Simulation summary

Pb4SSeTe2 [Cm], (010) surface, 4.4 Å film | sX-LDA | theoretical smallest direct gap: 1.587 eV